{"compound": "Ta4VMoC4", "space_group": "P-1", "method": "BEEF-vdW", "D(E) averaged from about 0.4 eV below to about 0.4 eV above EF [states/eV per atom]": 0.590}
{"compound": "monoclinic Bi5SbTe2S7", "space_group": "Cm", "method": "r²SCAN+D4", "me* [m_0]": 0.19}
{"compound": "MgLa2Al", "space_group": "P4/mmm", "system": "Si substituting for Al, 1 in 8", "method": "r²SCAN+SOC", "substitutional energy [eV]": -0.36}
{"compound": "monoclinic Pt3Se4Te2", "space_group": "Cm", "system": "freestanding sheet, 2 ML", "method": "HSE06+D3(BJ)", "calculated energy gap [eV]": 0.49}
{"compound": "ZnWO4", "system": "(001) film, about 8 Å thick ({101} on the underlying tetragonal axes), with Se for the outermost O", "method": "HSE12", "VBM depth below vacuum [eV]": 6.48}
{"compound": "FeGaAl", "space_group": "I4mm", "method": "SevenNet-l3i5 (machine-learned potential)", "polycrystalline shear modulus in the Voigt-Reuss-Hill approximation [GPa]": 56.98, "VRH-averaged elastic modulus E [GPa]": 150.7, "elastic stiffness constant C11 [GPa]": 154.7, "elastic stiffness constant C12 [GPa]": 113.6, "elastic stiffness constant C13 [GPa]": 126.5, "elastic stiffness constant C33 [GPa]": 299.6}
{"compound": "MnAl3", "system": "slab cut parallel to the (100) plane, approx. thickness 9 Å, In instead of the outermost Al", "method": "HISS", "net magnetic moment μ [μ_B/atom]": 0.73}
{"compound": "monoclinic Al2Cu(010) surface", "space_group": "P21/m", "system": "9.7 Å thick layer", "method": "LDA", "remark": "doubtful: it includes the strain energy of another functional's geometry", "surface energy σ [J/m²]": 1.16}